When Cs2ZnSnTe4 in I-42m is calculated with DFT-HSE06, the shear modulus (Hill average) is 8.23 GPa, the Young's modulus (Hill average) is 20.86 GPa, the elastic constant C11 is 24.79 GPa, the elastic constant C12 is 8.80 GPa, the elastic constant C13 is 5.19 GPa and the elastic constant C33 is 50.51 GPa.
When KCdSbCl6 in P312 is calculated with DFT-PBEsol, the shear modulus (Hill average) is 5.53 GPa, the Young's modulus (Hill average) is 14.73 GPa, the elastic constant C11 is 30.47 GPa, the elastic constant C12 is 18.00 GPa and the elastic constant C13 is 10.32 GPa.
We ran MACE-MPA-0 (machine-learned potential) on Ru2PtGa3 in Cmmm and found that its shear modulus (Hill average) is 75.91 GPa, its Young's modulus (Hill average) is 202.9 GPa, its Poisson's ratio (Hill average) is 0.337, its longitudinal speed of sound in a polycrystal is 5.102 km/s, its transverse speed of sound in a polycrystal is 2.533 km/s and its elastic Debye temperature is 349.6 K.
We ran PET-OMAD-S (machine-learned potential) on CdSn4Te5 in I4/m and found that its shear modulus (Hill average) is 20.24 GPa, its Young's modulus (Hill average) is 52.40 GPa, its elastic constant C11 is 92.49 GPa, its elastic constant C12 is 28.53 GPa, its elastic constant C13 is 7.88 GPa and its elastic constant C33 is 109.5 GPa.
When Ag2NiAu in Cmmm is calculated with PET-OMat-S (machine-learned potential), the shear modulus (Hill average) is 32.12 GPa, the Young's modulus (Hill average) is 88.37 GPa, the Poisson's ratio (Hill average) is 0.376, the longitudinal speed of sound in a polycrystal is 3.624 km/s, the transverse speed of sound in a polycrystal is 1.618 km/s and the elastic Debye temperature is 215.9 K.
We ran PET-OMAD-S (machine-learned potential) on Ag3Cu in P4/nmm and found that its shear modulus (Hill average) is 37.78 GPa, its Young's modulus (Hill average) is 102.8 GPa, its elastic constant C11 is 173.7 GPa, its elastic constant C12 is 80.69 GPa, its elastic constant C13 is 113.4 GPa and its elastic constant C33 is 139.8 GPa.
When Ca6SeTeS4 in C2 is calculated with PET-OMat-S (machine-learned potential), the shear modulus (Hill average) is 33.80 GPa, the Young's modulus (Hill average) is 82.87 GPa, the highest zone-centre vibration of the computed cell is 260.5 cm⁻¹, the energy of mixing from Ca6SeTe5 and Ca6SeS5 in the C2/m structure is 29.64 meV/atom, the Poisson's ratio (Hill average) is 0.226 and the longitudinal speed of sound in a polycrystal is 5.520 km/s.
When LiCuGa2Se4 in I-42m is calculated with DFT-PBEsol, the shear modulus (Hill average) is 23.71 GPa, the Young's modulus (Hill average) is 62.10 GPa, the elastic constant C11 is 74.36 GPa and the elastic constant C12 is 46.23 GPa.